First-principles data

compound & space group & system & method & remark & result & measured \\
\hline
BeLi$_2$Cl$_4$ & I-42m, No. 121 & - & TM & - & formation energy per atom -1.74 eV per atom & BeLi2Cl4 (phase not stated): formation enthalpy = -1320 kJ/mol (298 K) \\
BaV$_2$PdO$_8$ & P-3, No. 147 & - & PBEsol & without LO-TO splitting & highest phonon wavenumber at q = 0 (without LO–TO splitting) 930 cm^-1 & - \\
GaAl$_5$P$_5$As & Cm, No. 8 & under biaxial strain of -1% in the (001) plane & PBEsol & - & mean atomic volume 20.5 A^3/atom & - \\
Sc$_4$TiVNi$_6$ & C2/m, No. 12 & - & PET-OMAD-S (machine-learned potential) & - & mean atomic volume 14.4 A^3/atom & - \\
La$_4$O & Pm-3m, No. 221 & under biaxial strain of -0.8% in the (110) plane & r2SCAN & - & ρ 6.832 g cm⁻³; mean nearest-neighbour distance 2.799 angstrom; shortest bond length from O to its first coordination sphere 2.579 angstrom; maximum first-shell O–neighbour separation r$_{max}$ 2.595 angstrom; strain component in the direction normal to (110) 0.487 % & - \\
Mn6GaSn2Si3 & Cmmm & - & MACE-MPA-0 (machine-learned potential) & - & bulk modulus K 83 GPa & - \\
InAl5P4Bi2 & P3m1 & - & HSE06 & doubtful: it includes the strain energy of another functional's geometry & formation energy per atom -0.32 eV per atom & - \\
ordered Sn$_{0.5}$Ge$_{0.5}$ & P3m1, No. 156 & 4.5 GPa & PET-OMat-S (machine-learned potential) & - & mean atomic volume 27.8 A^3/atom & - \\
Al$_3$BN$_4$ & P-43m, No. 215 & under biaxial strain of -0.5% in the (110) plane & HSE06 & - & theoretical smallest valence-to-conduction band gap at the same k-point 4.613 eV & - \\
KNaPbHgCl$_6$ & R3, No. 146 & - & LAK & - & formation energy per atom -1.57 eV per atom & - \\
Y$_2$Ir$_2$In & Immm, No. 71 & - & SCAN+rVV10 & - & formation energy per atom -0.92 eV per atom & - \\
YRu$_2$P$_2$ & Fmmm, No. 69 & - & PBEsol & - & density of states within about 0.4 eV of the Fermi energy 0.381 states/eV per atom; frequency of the highest optical mode at Γ in the computed cell 435.6 cm^-1 & - \\